First-principles data

GGA-PBEsol predicts that tetragonal ZrGa2Al (I-4m2) (remark: without LO-TO splitting) has a highest zone-center phonon of 277 cm-1.
GGA-PBEsol predicts that a (001)-oriented monoclinic VGe2O6 surface (C2/c) (5.2 Å slab) has a surface energy of 1.0 J/m2.
HSE gives BaEuCu2Ga4 (Amm2) a formation energy of -0.4 eV/atom.
HSE gives the (001) surface of Y2CuTe (Cmcm) (8.7 Å film) a computed band gap of 0.0 eV.
HSE gives a (110)-oriented tetragonal TiTaCo2 surface (P4/mmm) (8.0 Å slab) a density of states within about 0.2 eV of the Fermi level of 0.484 states/eV per atom.
PET-OMat-S (machine-learned potential) predicts that half-Heusler TaCoSn has a volume of 18 Å³/atom.
r2SCAN+rVV10 predicts that a (110)-oriented tetragonal MnRu5Ga4 surface (P4/mmm) (8.4 Å slab) (remark: doubtful) has a density of states within about 0.2 eV of the Fermi level of 0.801 states/eV per atom, a spin polarisation near the Fermi level of -7.12 % and a largest spin moment on one atom of 3.855 μB.
HSE gives a Sr dopant on a Rb site in tetragonal ordered Rb0.8K0.2F (I4/m) (1 out of 12) (remark: doubtful: it includes the strain energy of another functional's geometry) a substitution energy of 0.3 eV.
DFT-LDA gives an As dopant on a Mo site in trigonal ZrMo2O8 (P-3m1) (As doping level: 16.7%) a net spin moment of the cell of 1 μB and a largest spin moment on one atom of 0.560 μB.
GGA-PBEsol gives a (10-10)-oriented hexagonal Hf6AlAs2 surface (P-62m) (12.5 Å slab) a work function of 3.7 eV.
r²SCAN gives NiMoO4 (Cmcm) an electron effective mass of 2.37 m_e.
GGA-PBEsol gives a (110)-oriented tetragonal TaCoCuAl surface (P4mm) (4.0 Å slab) a surface energy of 2.1 J/m2.
r²SCAN predicts that a Bi dopant on a Pb site in tetragonal Cs2PbCrCl6 (I4/m) (1 out of 4) (remark: doubtful: it includes the strain energy of another functional's geometry) has a substitution energy of 1.4 eV.
HSE predicts that orthorhombic Ti3MoCo2Si3 (Amm2) has a computed band gap of 0.0 eV.
GFN1-xTB (tight binding) predicts that triclinic In7HgP4As4 (P1) (two solute atoms far from each other) (remark: doubtful: the cell, or its vacuum, may be too small for this result) has an interaction energy of the pair (negative for attraction) of 0.229 eV.
HSE gives W substituting for In in Ni3In (P63/mmc) (1 in 6) (remark: doubtful: the average over energy may be far from the value at the Fermi level itself, and can even change the other way) a density of states within about 0.4 eV of the Fermi level of 0.374 states/eV per atom.
SCAN+rVV10 predicts that trigonal CdZn2Se2Te (P3m1) has a computed smallest direct gap of 0.833 eV.
PET-MAD-S 1.6 (machine-learned potential) gives orthorhombic ScPtGa (Pnma) a volume of 17 Å³/atom.
r2SCAN+SOC gives a (10-10)-oriented hexagonal Ca3PtGa3Sn2 surface (P-62m) (18.7 Å slab) a work function of 3.4 eV.
WC gives a (100)-oriented tetragonal Na3GaI4 surface (I4/mmm) (12.8 Å slab) (remark: doubtful: it includes the strain energy of another functional's geometry) a surface energy of 0.1 J/m2.
GGA-PBEsol predicts that Cr substituting for Li (site 1 of 2) in hexagonal LiO (P63/mmc) (1 in 36) has a net spin moment of the cell of 1 μB and a largest spin moment on one atom of 0.972 μB.
SG4 gives a (100)-oriented tetragonal CaMg2Cu4 surface (I4/mmm) (6.6 Å slab) (remark: doubtful: it includes the strain energy of another functional's geometry) a surface energy of 1.3 J/m2.
HSE gives monoclinic SrCaYO3 (C2/m) a computed band gap of 0.0 eV.
DFT-LDA gives trigonal Hf3Mn8Al (P3m1) a density of states within about 0.4 eV of the Fermi level of 1.178 states/eV per atom and a largest spin moment on one atom of 0.011 μB.
DFT-LDA gives monoclinic PdTeI2 (P21/m) a density of states within about 0.4 eV of the Fermi level of 0.234 states/eV per atom.
PET-OMat-S (machine-learned potential) gives an Os dopant on a Ru site in B20 RuGe (1 out of 16) a substitution energy of 0.6 eV.
BEEF-vdW predicts that NiWP2 (P63/mmc) (remark: doubtful: it includes the strain energy of another functional's geometry) has a formation energy of -0.4 eV/atom.
HSE03 gives a (11-20)-oriented rhombohedral SrMgPd2 surface (R-3m) (6.8 Å slab) a work function of 3.4 eV.
PBEsol+D3(BJ) gives a neutral Te monovacancy (site 4 of 4) in monoclinic ordered Cd0.2Zn0.8Se0.2Te0.8 (Cm) (30 atoms per supercell) a computed widest gap near the Fermi level of 1.162 eV and a computed gap between filled and empty levels of 1.162 eV.
HSE predicts that a (010)-oriented orthorhombic Ca2Ni surface (Pnma) (9.9 Å slab) has a work function of 2.9 eV.
CHGNet 0.3.0 (machine-learned potential) gives a (101)-oriented tetragonal Hf3Si2 surface (P4/mbm) (8.0 Å slab) a surface energy of 1.6 J/m2.
r2SCAN+SOC gives tetragonal NiAgCu5 (I4mm) a density of states within about 0.4 eV of the Fermi level of 0.513 states/eV per atom.